## ordered Sc₀.₅Al₀.₅N (P2/m)
GW (G₀W₀@HSE06) results
calculated electronic band gap: 2.3 eV

## ordered SiTe₁.₅S₀.₅ (C2)
r²SCAN results
atomic volume: 32 Å3/atom

## BaAuSi₃ (I4mm)
PBEsol results
atomic volume: 20 Å3/atom

## Zn₃Sc₂O₆ (R3m)
PET-OMat-S (machine-learned potential) results
K_0: 141 GPa

## La₃AsS₂ (Immm)
HSE06 results
minimum optical phonon frequency ω_min at the Γ point (imaginary modes negative): 92.36 cm^-1

## TiZn₅ (P2/m)
r²SCAN results
calculated electronic band gap: 0.0 eV

## B₄Al₂PSb₅ (P3m1)
PET-OMat-S (machine-learned potential) results
formation energy from the elements: 0.2 eV atom⁻¹

## RbCdClBr₂ (P2₁/m), (001)-plane biaxial strain: -0.75%
PBEsol results
minimum optical phonon frequency ω_min at the Γ point (imaginary modes negative): 38.00 cm^-1
one-third of the trace of the high-frequency dielectric tensor: 3.372
n_∞ (orientational average): 1.836

## FeB (Cmcm), strained +6.75% in shear between [100] and [001]
CHGNet 0.3.0 (machine-learned potential) results
strain energy: 7.195 meV per atom
stress in shear: 4.596 GPa

## BaPtP₂ (P2/m)
HSE06 results
D(E) averaged from about 0.2 eV below to about 0.2 eV above E_F: 0.065 states/eV per atom
Hill shear modulus: 40.59 GPa
VRH Young's modulus: 103.3 GPa
ν_VRH: 0.273
longitudinal wave velocity of the polycrystalline aggregate: 4.297 km/s
transverse elastic wave velocity in the polycrystal: 2.402 km/s

## TaIrTiAl (F4̄3m)
HISS results
remark: not the ground state
K_0: 215 GPa

## MgIr₃ (Imm2)
MS-B86bl results
atomic volume: 14 Å3/atom

## TaGaOCl₄ (C2)
r²SCAN+rVV10 results
atomic volume: 23 Å3/atom

## Na₂SnZrSeS₃ (Pm)
HSE06 results
hole effective mass (harmonic mean over directions): 0.323 m0
enthalpy of mixing ΔH_mix from the P2/m end members Na₂SnZrSe₄ and Na₂SnZrS₄: 4.965 meV per atom

## ordered Sr₀.₈Ba₀.₂O (I4/mmm)
rigid-ion Morse (force field) results
atomic volume: 18 Å3/atom

## SnGeSi₄ (P3m1), uniaxial [0001] strain of -1.6%
SCAN results
D(E) averaged from about 0.4 eV below to about 0.4 eV above E_F: 0.062 states/eV per atom